Computed values

| crystal | space group | case | theory | result |
|---|---|---|---|---|
| ScTi2InC | P4/mmm | - | DFT-PBEsol | density of states within about 0.2 eV of the Fermi level 0.656 states/eV per atom; shear modulus (Hill average) 101.1 GPa; Young's modulus (Hill average) 243.9 GPa; elastic constant C11 303.7 GPa; elastic constant C12 76.10 GPa; elastic constant C13 50.57 GPa |
| TaW2MoCo2 | Fmm2 | - | GAM | density of states within about 0.2 eV of the Fermi level 0.953 states/eV per atom |
| trigonal ordered PbSi0.25Ge0.75 | P3m1, No. 156 | - | optB88-vdW | density of states within about 0.2 eV of the Fermi level 0.233 states/eV per atom |
| tetragonal Fe3CoPt2 | P4/mmm, No. 123 | - | rVV10 | density of states within about 0.2 eV of the Fermi level 0.909 states/eV per atom; spin polarisation near the Fermi level -57.47 %; largest spin moment on one atom 2.828 μB |
| tetragonal ordered Sn0.25Ge0.75 | P-4m2, No. 115 | - | DFT-HSE06 | density of states within about 0.2 eV of the Fermi level 0.010 states/eV per atom |
| CaLa2Ga3 | P4/mmm | -1.2% uniaxial strain along [001] | BEEF-vdW | density of states within about 0.2 eV of the Fermi level 0.768 states/eV per atom; energy relative to the unstrained cell 0.219 meV/atom; uniaxial stress, positive in tension -0.428 GPa |
| rhombohedral Sr2PtZn | R3m, No. 160 | - | DFT (LDA) | density of states within about 0.2 eV of the Fermi level 0.590 states/eV per atom; mean Fermi velocity 4.666 10⁵ m/s |
| tetragonal ZrPb2CGe2 | I-4m2, No. 119 | - | DFT-HSE06 | density of states within about 0.2 eV of the Fermi level 0.236 states/eV per atom |
| hexagonal NbPtSi | P6_3mc, No. 186 | lattice parameters set to HfPtSi values | LDA (VWN) | density of states within about 0.2 eV of the Fermi level 1.006 states/eV per atom |
| tetragonal Nd2BiO2 | I4/mmm, No. 139 | - | DFT-HSE06 | density of states within about 0.2 eV of the Fermi level 0.742 states/eV per atom; spin polarisation near the Fermi level 84.65 %; largest spin moment on one atom 3.035 μB |
| orthorhombic TaW2Mo | Immm, No. 71 | under 16 GPa pressure | DFT (LDA) | density of states within about 0.2 eV of the Fermi level 0.389 states/eV per atom; mean Fermi velocity 8.286 10⁵ m/s |
| VSn2S6 | R-3 | - | rVV10 | density of states within about 0.2 eV of the Fermi level 0.466 states/eV per atom; shear modulus (Hill average) 20.49 GPa; Young's modulus (Hill average) 52.68 GPa; elastic constant C11 117.5 GPa; elastic constant C12 34.87 GPa; elastic constant C13 23.63 GPa |
| tetragonal LuAu2Si2 | I4/mmm, No. 139 | - | DFT-PBEsol | density of states within about 0.2 eV of the Fermi level 0.223 states/eV per atom |
| orthorhombic HfZr2O | Cmmm, No. 65 | lattice parameters set to HfTi2O values | DFT-PBEsol | density of states within about 0.2 eV of the Fermi level 0.395 states/eV per atom; mean Fermi velocity 5.284 10⁵ m/s; Drude plasma energy (mean over directions) 5.068 eV; resistivity times mean free path, ρλ (mean over directions) 11.78 10⁻¹⁶ Ω m² |
| VIr3 | Pm-3m | at 6 GPa | DFT (LDA) | density of states within about 0.2 eV of the Fermi level 0.559 states/eV per atom; mean Fermi velocity 4.748 10⁵ m/s |
| B8 aluminum monophosphide | - | under 2 GPa pressure | HSE12s | density of states within about 0.2 eV of the Fermi level 0.098 states/eV per atom |
| orthorhombic NiSbO2 | C222_1, No. 20 | - | DFT-PBEsol | density of states within about 0.2 eV of the Fermi level 0.188 states/eV per atom; spin polarisation near the Fermi level -73.16 %; shear modulus (Hill average) 35.07 GPa; Young's modulus (Hill average) 92.51 GPa; largest spin moment on one atom 0.919 μB; Poisson's ratio (Hill average) 0.319 |
| TaSb2 | P4/nmm | on the lattice of HfSb2 | vdW-DF-cx | density of states within about 0.2 eV of the Fermi level 0.572 states/eV per atom |
| orthorhombic ScRhPtPd | Pmmm, No. 47 | - | optB88-vdW | density of states within about 0.2 eV of the Fermi level 1.064 states/eV per atom; mean Fermi velocity 3.418 10⁵ m/s |
| orthorhombic PtPd5GeSi2 | Amm2, No. 38 | - | AM05 | density of states within about 0.2 eV of the Fermi level 0.194 states/eV per atom |
| Ta3Ir | Pm-3n | - | TPSS | density of states within about 0.2 eV of the Fermi level 0.408 states/eV per atom |
| rhombohedral V2PdC | R3m, No. 160 | - | DFT-PBEsol | density of states within about 0.2 eV of the Fermi level 0.846 states/eV per atom; mean Fermi velocity 2.552 10⁵ m/s; shear modulus (Hill average) 97.38 GPa; Young's modulus (Hill average) 255.8 GPa; elastic constant C11 373.5 GPa; elastic constant C12 151.8 GPa |
| orthorhombic Sc2TiZn3 | Cmmm, No. 65 | - | DFT-PBEsol | density of states within about 0.2 eV of the Fermi level 1.004 states/eV per atom; spin polarisation near the Fermi level -2.23 %; shear modulus (Hill average) 47.58 GPa; Young's modulus (Hill average) 122.3 GPa; largest spin moment on one atom 0.132 μB; Poisson's ratio (Hill average) 0.286 |
| tetragonal Nb3Mo4Cu | I4/mmm, No. 139 | - | vdW-DF-cx | density of states within about 0.2 eV of the Fermi level 0.921 states/eV per atom |